First-principles data

When an O vacancy with added 2 H near the interface of SiO2 on Si(001) (model 3) (5.6 Å from interface 1 on the amorphous SiO2 side) is calculated with HSE06 hybrid DFT (remark: one site in one model; shallow levels aren't counted; includes a wider rearrangement of the stack), the stable charge q for E_V ≤ E_F ≤ E_C of Si is 0.00 e. When a Zn atom (neighbours O at 1.97, 1.99, 2.05, 2.09 and 2.43 Å; nearest metal In at 2.91 Å; 3.1 Å from the defect) at an O vacancy (charge +2; the missing O was bonded to 2 In and 1 Zn; nearest metals Zn at 1.5 Å, In at 2.1 Å, Zn at 2.7 Å, In at 2.9 Å and Zn at 3.1 Å) in amorphous In-Zn-O with In:Zn = 2:1 is calculated with r2SCAN meta-GGA (remark: not checked against measurements; a learned potential made the glass; without the cell's charged background, about 0.2 eV higher per unit of positive charge; with the core hole its sign may differ), the initial-state Zn 1s core-level binding energy shift relative to the Zn average in the defect-free film is -0.27 eV and the initial-state Zn 1s core-level binding energy shift relative to the same atom in the defect-free structure is -0.43 eV. We ran harmonic transition-state theory on r²SCAN+rVV10//rev-vdW-DF2 on the reaction CH3CH(CH3)OH* → CH3CH(CH2)OH* + H* on Mo(110) precovered with 1.7 C6H6 per nm² (1.75 nm² cell) (remark: the same calculation in rev-vdW-DF2 missed its lab check on clean surfaces' barriers; any barrier to entering the layer is left out; may be too fast, as any rise to the separated fragments isn't counted) and found that its log10 γ (reaction probability per gas-phase collision with the surface, no blocking by the layer, 300 °C) is -3.8. When a vacuum-separated Hf0.5Zr0.5O2 (111) slab containing 6 cation planes and constructed from the non-centrosymmetric orthorhombic structure (space group Pca2_1) (polar axis c, Hf and Zr in alternate planes, 1×2 cell, with 2 × (OH⁻ added on the positive face and H⁺ added on the negative face), doped with 1 Si for Hf per 91 Å² cell, dopants in the outermost cation layer at the polarization's negative face) is calculated with LDA on r²SCAN+rVV10 geometries (remark: not checked against measurements; sensitive to the arrangement of H), the change in vacuum-level offset upon doping (positive-polarization face minus negative-polarization face) is -0.29 eV. When an O atom (in OH; bonded to H, and to Si of the surface) of reacted H2O2 (split into 2 × OH (on Si)) on Si0.5Ge0.5(100)(2×1) surface with one chlorine atom bonded to each end of every dimer (coverage 0.82 × 10¹⁴ cm⁻²) is calculated with HSE06 ΔSCF on r²SCAN+rVV10 geometries (remark: not checked against measurements; one random arrangement of the alloy; other products may be lower), the O 1s CLS vs. gaseous H2O2 (O site bonded to H and O) is -3.04 eV. We ran PBE0-D3(BJ)/SMD//B3LYP-D4 on aqueous-phase scission of the germanium–oxygen bond in Ge(OH)3-OGe(OH)3 (a molecular model for GeO2) by HF (no added explicit waters, c(etchant) = 1 mol dm⁻³, via an associative pathway) (remark: this method missed its lab check) and found that its ΔG‡(25 °C, largest rise from reactants or any earlier minimum) is 65.8 kJ/mol and its log₁₀(k_TST/s⁻¹) per bond (25 °C, [etchant] = 1 M) is 1.3. When the surface reaction SiH2Cl2* → SiHCl2* + H* on CsCl-type RuSi (110), Ru/Si-terminated, carrying 12.3 O per nm² beforehand (slab area 0.97 × 10⁻¹⁴ cm² per cell) is calculated with harmonic transition-state theory on optB88-vdW//rev-vdW-DF2 (remark: the same calculation in rev-vdW-DF2 missed its lab check on clean surfaces' barriers; the surface itself rearranges; it may split as it lands; the layer has a lower arrangement that the search missed; the search may have missed a lower arrangement of the layer; may include a further rebuilding of the surface; no saddle, and the path may rise further), the decadic logarithm of the forward rate coefficient in s⁻¹ at 200 °C is 5.1, the decadic logarithm of the forward rate coefficient in s⁻¹ at 300 °C is 6.2 and the decadic logarithm of the forward rate coefficient in s⁻¹ at 400 °C is 7.0. When the reaction MoF5* → MoF4* + F* on Si-terminated Mo3Si(110) precovered with 17.7 Si per nm² (1.35 nm² cell) is calculated with harmonic transition-state theory on optB88-vdW//rev-vdW-DF2 (remark: the same calculation in rev-vdW-DF2 missed its lab check on clean surfaces' barriers; the surface itself rearranges; the barrier may be too high, as the path starts above the reactants' lowest state; the search may have missed a lower arrangement of the layer; the barrier may be too low, as DFT didn't follow the whole path), the decadic logarithm of the forward rate coefficient in s⁻¹ at 200 °C is 9.0, the decadic logarithm of the forward rate coefficient in s⁻¹ at 300 °C is 9.6, the decadic logarithm of the forward rate coefficient in s⁻¹ at 400 °C is 10.1 and the log10 k_b (s⁻¹ per site, unit coverages) at 300 °C is 4.0. When a Zn atom (bonded to 4 O; to 5 O without the defect; 1.73 Å from the defect) at an O vacancy with one H 4.0 Å away (charge -1; as H on metal; the missing O was bonded to 2 In and 1 Ga; the metals nearest to the vacant site are Zn at 1.7 Å, In at 2.0 Å, In at 2.5 Å, Zn at 3.0 Å and Ga at 3.5 Å) in amorphous phase of InGaZnO4 (270 K/ps quench) is calculated with r2SCAN meta-GGA (remark: not checked against measurements; a learned potential made the glass; it may ionize in a larger cell; metals trap two of the electrons, and in HSE06 such forms are almost never as stable as charge +1; without the cell's charged background, about 0.2 eV higher per unit of positive charge; with the core hole its sign may differ), the initial-state Zn 1s core-level binding energy shift relative to the Zn average in the defect-free film is 0.43 eV and the initial-state Zn 1s core-level binding energy shift relative to the same atom in the defect-free structure is 0.80 eV. When a vanadium atom occupying a W lattice site in WSi2 (tungsten silicide) [#139] is calculated with r2SCAN meta-GGA (remark: not checked against measurements; may not be converged with the cell's size), the solution energy of V relative to bulk V and bulk W is -0.50 eV. When a C atom (bonded to H, N and C; one of 2 alike) of intact adsorbed pyridine on hydroxylated (1-102)-oriented α-Al2O3 slab with 4.1 singly coordinated and 4.1 bridging OH groups per nm² (coverage 0.82 × 10¹⁴ cm⁻²) is calculated with PBEsol ΔSCF on r²SCAN+rVV10 geometries (remark: not checked against measurements), the C 1s binding energy shift with respect to C bonded to H, N and C in pyridine vapor is -0.72 eV. We ran rev-vdW-DF2 on the band of the O-H stretch of hydrogen-bonded OH bonded to Si (the higher in wavenumber of 2 such; one mode per cell) at the reacting site before the step Sn-O-H* + HfCl4 → Sn-O-HfCl3* + HCl (earlier: SnCl4 binds at O-H and loses Cl as HCl, then H2O replaces the grafted group's Cl with OH, releasing HCl (three times)) on α-cristobalite SiO2(101) with 4.9 single silanols per nm² (1.6 nm² cell) (remark: not checked against measurements) and found that its infrared band strength per cell for out-of-plane polarisation is 280 km/mol. We ran DFT (PBEsol) on F diffusion along the Σ3 (112)[1-10] symmetric tilt grain boundary in fcc Rh (remark: the same calculation in r2SCAN missed its lab check) and found that its migration energy of the substitutional fluorine–rhodium vacancy complex along [1-10] is 1.28 eV, its migration energy of the substitutional fluorine–rhodium vacancy complex along [11-1] is 1.52 eV, its E_m(F_i) along [1-10] is 0.38 eV and its E_m(F_i) along [11-1] is 2.15 eV. We ran r²SCAN ΔSCF on r²SCAN+rVV10 geometries on an O atom (bonded to H and O; donating an H bond to N) of intact adsorbed H2O2 on bare (0001) face of beta-Si3N4 (coverage 0.67 × 10¹⁴ cm⁻²) (remark: its lab check passed, but had no case like this; the surface is metastable, as it has a lower form; at best metastable, as a reacted form is lower; less sure, as electrons probably drifted into a level that the hole pulls down) and found that its O 1s binding energy (referenced to the vacuum level of the adsorbate-free surface, calibrated to one measured line) is 538.17 eV. We ran r2SCAN meta-GGA on interstitial H near the interface of HfO2 on In-terminated InAs(001) (7.1 Å into the InAs from interface 2, the lower cation-terminated (001) face of InAs against HfO2, bonded to 1 As at charge +1, bonded to 1 In at charge -1, Fermi level at the VBM of InAs, against H2 molecules) (remark: one site in one model; not checked against measurements) and found that its formation energy of the defect with charge q = 0 is 1.71 eV. We ran HSE06 on r²SCAN geometries on an O atom (bonded to 3 In; 2.36 Å from the defect) at interstitial H (charge -1; as H on metal; nearest metals In at 1.9 Å, In at 2.0 Å, In at 2.3 Å, Ga at 3.2 Å and In at 3.3 Å) in amorphous In-Ga oxide (In:Ga = 2:1) (remark: such values missed their lab check; a learned potential made the glass; usually not the lowest form at this charge; the sign means little, as η is near 1) and found that its ¹⁷O quadrupole coupling constant (C_Q) is -3.96 MHz. We ran r²SCAN ΔSCF on r²SCAN+rVV10 geometries on an O atom (bonded to O, and to Ga of the surface) of intact adsorbed O3 on bare GaN(10-10) (coverage 1.01 per nm²) (remark: not checked against measurements; at best metastable, as a reacted form is lower; less sure, as electrons probably drifted into a level that the hole pulls down) and found that its chemical shift ΔE_b of the oxygen 1s binding energy relative to oxygen bonded to oxygen in O3 vapour is -5.15 eV and its final-state effect on the oxygen 1s core-level shift from oxygen bonded to another O atom in an isolated O3 molecule is -2.70 eV. When substitutional Sb in W (wolfram) [#223] (lowest-energy inequivalent site) is calculated with optB86b-vdW on r²SCAN geometries (remark: not checked against measurements), the heat of solution of Sb from bulk antimony is 1.93 eV. When cyclo[CCHCHCHCH] on Al/Cu-terminated (101)-oriented theta-CuAl2 is calculated with rev-vdW-DF2, the sum of net atomic Bader charges over the adsorbate is -1.31 e, the adsorbate-induced work function change, one adsorbate per 1.41 nm² is -0.07 eV and the maximum harmonic vibrational wavenumber of the adsorbate is 3127 cm^-1. We ran DD-PBE0 on HSE06 geometries on a defect pair of a C atom occupying a B lattice site and a Mg atom occupying a B lattice site in zinc-blende boron nitride (+1 charge state, S = 1/2, symmetry close to Cs) and found that its total net spin on boron atoms is -0.01 electrons, its total net spin on carbon atoms is 0.00 electrons, its total net spin on magnesium atoms is 0.03 electrons and its total net spin on nitrogen atoms is 0.98 electrons. We ran optB88-vdW//rev-vdW-DF2 on Al(C2H5)3 on Al/Rh-terminated RhAl(110) in the presence of preadsorbed fluorine (9.9 × 10¹⁴ atoms/cm²) (slab area 1.01 × 10⁻¹⁴ cm² per cell) (remark: the same calculation in rev-vdW-DF2 missed its lab check on clean surfaces; the surface itself rearranges; the layer rearranges into a lower form than its reference; it may split as it lands; the layer has a lower arrangement that the search missed; the search may have missed a lower arrangement of the layer; may include a further rebuilding of the surface; it binds differently on the clean surface) and found that its coverage-induced change in adsorption energy from the clean surface (positive if weaker) is -0.70 eV. We ran HSE06-D3(BJ)//r²SCAN+rVV10 on the ligand transfer F* + Si(CH3)3(NMe2) → NMe2* + SiF(CH3)3, which hands NMe2 to a top Al atom (originally bonded to 5 F) on five-coordinate site of α-AlF3(01-12) (periodic surface cell, 1.92 nm² in area) (remark: r2SCAN+rVV10 missed its lab check on barriers; the product has a lower form) and found that its overall activation energy with desorption included, taken as the largest climb from any state to a later one is 2.41 eV. When a vacuum-separated ZrO2 (001) slab containing 6 cation planes and constructed from the non-centrosymmetric orthorhombic structure (space group Pca2_1) (polar axis c, 1×2 cell, with 2 × (OH⁻ added on the positive face and H⁺ added on the negative face), doped with 1 N for O and 1 F for O per 53 Å² cell, dopants in the outermost cation layer at the polarization's positive face) is calculated with one-shot HSE06 on r²SCAN+rVV10 orbitals and geometries (remark: the same calculation in r2SCAN+rVV10 missed its lab check; includes a lasting rearrangement of the host), the energy change on dopant segregation from the middle of the slab (negative if energetically preferred) is -1.423 eV per N. When an In atom (bonded to 6 O; to 5 O without the defect; 2.67 Å from the defect) at two interstitial H from a split H2 (charge 0; as one H on metal and a hydroxyl; the metals nearest to either H are In at 1.8 Å, Ga at 2.3 Å, In at 2.7 Å, In at 2.7 Å and In at 2.8 Å) in amorphous In-Ga-O with In:Ga = 1:1 is calculated with r2SCAN meta-GGA (remark: such values missed their lab check, which had only other elements; a learned potential made the glass), the ¹¹⁵In nuclear quadrupole coupling constant (C_Q) is -276 MHz and the EFG asymmetry parameter η is 0.59. When a defect pair of a B atom occupying a Mg lattice site and a B atom occupying a Mg lattice site in MgO (magnesium monoxide) (charge +1, spin 1/2, about C2 symmetry, nucleus: Mg with 6 O at 2.00 to 2.15 Å and 1 B at 2.43 Å, 2.43 Å from the atom with the most spin, mean of 2 alike) is calculated with PBEsol on HSE06 geometries (remark: this charge is never the stable one), the ²⁵Mg quadrupolar coupling constant C_Q is -5.15 MHz and the Voronoi atomic spin population ρ is 0.003 electrons. We ran ωB97M-V//ωB97X-D3(BJ) on cleavage of the MoCl5–O(THF) dative bond in gas-phase MoCl5(thf), giving MoCl5 + THF (thf: tetrahydrofuran) (remark: not checked against measurements) and found that its dissociation energy at 0 K is 0.89 eV. When rock-salt MgO with 1 Ga for Mg and 1 Li for Mg in 16 formula units (lowest arrangement found, stress-free, space group I4/mmm) is calculated with r²SCAN+rVV10 (remark: not checked against measurements), the largest O displacement magnitude u_max from ideal positions is 0.12 Å. When gaseous HfEtCl2 (name: dichloro(ethyl)hafnium) is calculated with G0W0@ωB97X-D3(BJ)//ωB97X-D3(BJ) (remark: not checked against measurements), the binding energy of occupied level 7, counted from the highest, with levels of like energy grouped is 13.3 eV, the binding energy of occupied level 8, counted from the highest, with levels of like energy grouped is 13.6 eV, the binding energy of occupied level 9, counted from the highest, with levels of like energy grouped is 14.9 eV, the binding energy of occupied level 10, counted from the highest, with levels of like energy grouped is 15.5 eV, the binding energy of occupied level 11, counted from the highest, with levels of like energy grouped is 20.2 eV and the binding energy of occupied level 12, counted from the highest, with levels of like energy grouped is 24.0 eV. We ran harmonic transition-state theory on r²SCAN+rVV10//rev-vdW-DF2 on the reaction N2H4* → 2 NH2* on Ir(111) precovered with 2.5 Me-amd per nm² (1.61 nm² cell, Me-amd: N,N'-dimethylacetamidinate) (remark: the same calculation in rev-vdW-DF2 missed its lab check on clean surfaces' barriers; any barrier to entering the layer is left out) and found that its log10 γ (reaction probability per gas-phase collision with the surface, no blocking by the layer, 300 °C) is 0.0. We ran r²SCAN+rVV10 on FE Hf0.5Zr0.5O2(111) (Pca2_1) between (111)-oriented iridium plates with no voltage across them (6 cation planes thick, ordered alloy, fcc Ir strained to fit the film, abrupt single-domain model, polarization counted from cubic fluorite, with 1 O added for each outermost cation at its top interface, polarized toward the top interface) (remark: not checked against measurements) and found that its Φ_n(top interface) − Φ_n(stoichiometric top interface) is 0.89 eV. When the band of the torsion of OH bonded to Hf (mixed with the motion of the slab's own bonds; one mode per cell) at the reacting site before the step O-H* + SiCl4 → O-SiCl3* + HCl on HfO2(-111) (monoclinic, hydroxylated, terminal OH 2.3/nm², bridging OH 2.3/nm²) (computational cell 1.3 nm² in area) is calculated with r²SCAN+rVV10 (remark: such values missed their lab check in r2SCAN+rVV10; less sure, as it couples to atoms that were held), the harmonic vibrational wavenumber ν̃ is 552 cm^-1. When the added Zr atom (originally bonded to 6 F) carrying 1 Br (the surface has 1 F fewer) on β-ZrF4(100) with one extra ZrF4 unit (periodic surface cell, 1.54 nm² in area) is calculated with r²SCAN+rVV10, the atomic charge of Zr from Bader analysis is 2.73 e, the outward atomic displacement of Zr is 0.00 Å, the length of the shortest bond between Zr and a surface atom is 2.08 Å and the residual coordination number of the Zr atom to the surface is 4.